Calculations on HRbSe3Si (space group C2/m) with r2SCAN+rVV10 yield a band centre from the valence band top (filled shells, Se 4p) of -2.32 eV.
With r2SCAN+rVV10, we obtain for BaLaCuTe2S (space group Cmcm) a band centre from the valence band top (filled shells, S 3p) of -3.06 eV.
With r2SCAN+rVV10, we obtain for AtCl3Tl4 (space group Cmmm) a band centre from the valence band top (filled shells, Cl 3p) of -2.53 eV.
Calculations on KSbH2Br8 (space group P-1) with r2SCAN+rVV10 yield a band centre from the valence band top (filled shells, H 1s) of -4.82 eV, an electrons per atom (filled shells, Br 4p) of 5.3 and a band centre from the valence band top (filled shells, Br 4p) of -1.42 eV.
With r2SCAN+rVV10, we obtain for CuNaTe3U (space group Cmcm) a band centre from the valence band top (filled shells, Te 5s) of -10.73 eV, an electrons per atom (filled shells, Te 5p) of 4.5 and a band centre from the valence band top (filled shells, Te 5p) of -2.32 eV.
Calculations on Cl6PbV2 (space group P-31m) with r2SCAN+U+rVV10 yield a band centre from the valence band top (filled shells, Cl 3p) of -3.76 eV.
Calculations on KNaS2Sn (space group C2/m) with r2SCAN+rVV10 yield a band centre from the valence band top (filled shells, S 3p) of -1.77 eV.
Calculations on Au6Cs3S5Tl (space group P31m) with r2SCAN+rVV10 yield a band centre from the valence band top (filled shells, Au 5d) of -3.09 eV, an electrons per atom (filled shells, S 3p) of 4.8 and a band centre from the valence band top (filled shells, S 3p) of -2.71 eV.
Calculations on Cs3Li2UCl9 (space group P-3m1) with r2SCAN+U yield a band centre from the valence band top (filled shells, Cl 3p) of -2.13 eV.
Calculations on Br5PbPd (space group C2/c) with r2SCAN+rVV10 yield a band centre from the valence band top (filled shells, Br 4p) of -2.51 eV.
With DFT-r2SCAN, we obtain for InW4Se8 (space group F-43m) a band centre from the valence band top (filled shells, Se 4p) of -3.74 eV.
Calculations on AgBr5Np (space group C2/c) with r2SCAN+U yield a band centre from the valence band top (filled shells, Br 4p) of -1.78 eV.
With r2SCAN+rVV10, we obtain for InTe3V (space group P2_1/m) a band centre from the valence band top (filled shells, Te 5s) of -11.06 eV, an electrons per atom (filled shells, Te 5p) of 4.4 and a band centre from the valence band top (filled shells, Te 5p) of -2.61 eV.
Calculations on KNaPuSe3 (space group P2_1/m) with r2SCAN+rVV10 yield a band centre from the valence band top (filled shells, Se 4p) of -1.66 eV.
Calculations on Cs2Ce2CdS6 (space group C2/m) with r2SCAN+rVV10 yield a band centre from the valence band top (filled shells, Cd 4d) of -7.16 eV, an electrons per atom (filled shells, S 3p) of 4.8 and a band centre from the valence band top (filled shells, S 3p) of -1.17 eV.
With DFT-r2SCAN, we obtain for BaPr2S5Zn (space group I4/mcm) a band centre from the valence band top (filled shells, S 3p) of -2.08 eV.
With r2SCAN+rVV10, we obtain for ordered Cs0.5Rb0.5GdTe2 (space group P-6m2) a band centre from the valence band top (filled shells, Gd 4f) of -5.02 eV, an electrons per atom (filled shells, Te 5s) of 1.7, a band centre from the valence band top (filled shells, Te 5s) of -9.98 eV, an electrons per atom (filled shells, Te 5p) of 4.8 and a band centre from the valence band top (filled shells, Te 5p) of -1.50 eV.
Calculations on AgAsS4Sn (space group Imma) with DFT-r2SCAN yield a band centre from the valence band top (filled shells, As 4s) of -9.68 eV, an electrons per atom (filled shells, As 4p) of 2.5, an electrons per atom (filled shells, S 3p) of 4.6 and a band centre from the valence band top (filled shells, S 3p) of -2.98 eV.
Calculations on Cs2NaTlI4 (space group P2/m) with r2SCAN+rVV10 yield a band centre from the valence band top (filled shells, I 5p) of -1.16 eV.
With r2SCAN+rVV10, we obtain for Br6CePt (space group C2/m) a band centre from the valence band top (filled shells, Br 4p) of -2.37 eV.
Calculations on CrPaSe4 (space group C2/c) with DFT-r2SCAN yield a band centre from the valence band top (filled shells, Se 4p) of -2.76 eV.
With r2SCAN+rVV10, we obtain for KTlHgCl4 (space group P21/m) a band centre from the valence band top (filled shells, Hg 5d) of -5.45 eV, an electrons per atom (filled shells, Cl 3p) of 5.6 and a band centre from the valence band top (filled shells, Cl 3p) of -1.48 eV.
Calculations on Ba3Ga2Sb4 (space group C2/c) with r2SCAN+rVV10 yield a band centre from the valence band top (filled shells, Sb 5s) of -8.89 eV, an electrons per atom (filled shells, Sb 5p) of 4.2 and a band centre from the valence band top (filled shells, Sb 5p) of -1.94 eV.
With DFT-r2SCAN, we obtain for Co4S8Sn (space group F-43m) a band centre from the valence band top (filled shells, S 3p) of -3.47 eV.